Calculated properties

According to DFT-PBE, cubic vanadium cobalt silicide (VCoSi) (F$\bar{4}$3m) has a formation energy of -0.6 eV/atom. According to DFT-r2SCAN, a sheet of WMoSe4 (remark: doubtful: it includes the strain energy of another functional's geometry) has a formation energy of -0.7 eV/atom. According to DFT-PBE, tetragonal barium iron tantalum oxide (Ba$_{2}$FeTaO$_{6}$) (P4/mmm) (remark: not the ground state) has a formation energy of -2.6 eV/atom. At the DFT (LDA) level, hexagonal Cs$_{3}$IBr$_{2}$ (P$\bar{6}$m2) shows a formation energy of -2.1 eV/atom. At the SevenNet-l3i5 (machine-learned potential) level, monoclinic platinum palladium ruthenium silicide (PtPd$_{2}$RuSi$_{4}$) (Pm) shows a formation energy of -0.6 eV/atom. At the PBE+U level, Sr3V4O9 (C2) shows a formation energy of -2.7 eV/atom. At the PET-MAD-S 1.6 (machine-learned potential) level, HfZr3CN3 (R3m) shows a formation energy of -1.8 eV/atom. At the rSCAN level, CdSiS2 (P-6m2) (remark: doubtful: it includes the strain energy of another functional's geometry) shows a formation energy of -0.2 eV/atom.